Simulation summary

We ran r2SCAN meta-GGA on the complex formed by substitutional Cd on the Ga site and substitutional Al on the Ga site in gallium nitride (defect charge of -1) (remark: such values missed their lab check, which had only other elements) and found that its initial-state ΔBE(Ga 2p) vs. defect-free crystal (single atom at r = 2.7 Å from defect center) is -0.48 eV, its initial-state ΔBE(Ga 2p) vs. defect-free crystal (single atom at r = 3.5 Å from defect center) is -0.27 eV, its average change in gallium 2p binding energy from its perfect-crystal value for 4 atoms 4.2 Å from the defect center (initial-state approximation) is -0.24 eV, its initial-state ΔBE(Ga 2p) vs. defect-free crystal (single atom at r = 4.3 Å from defect center) is -0.48 eV and its initial-state ΔBE(Ga 2p) vs. defect-free crystal (single atom at r = 4.8 Å from defect center) is -0.26 eV.
When the complex formed by substitutional S on the As site and substitutional N on the As site in gallium arsenide (defect charge of +1) is calculated with r2SCAN meta-GGA (remark: such values missed their lab check, which had only other elements; one k-point can split like atoms by about 0.3 eV), the initial-state ΔBE(Ga 2p) vs. defect-free crystal (single atom at r = 1.3 Å from defect center) is 1.13 eV, the average change in gallium 2p binding energy from its perfect-crystal value for 2 atoms 2.9 Å from the defect center (initial-state approximation) is 0.66 eV, the average change in gallium 2p binding energy from its perfect-crystal value for 2 atoms 3.2 Å from the defect center (initial-state approximation) is 0.61 eV, the initial-state ΔBE(Ga 2p) vs. defect-free crystal (single atom at r = 3.9 Å from defect center) is 0.67 eV and the initial-state ΔBE(Ga 2p) vs. defect-free crystal (single atom at r = 4.3 Å from defect center) is 0.74 eV.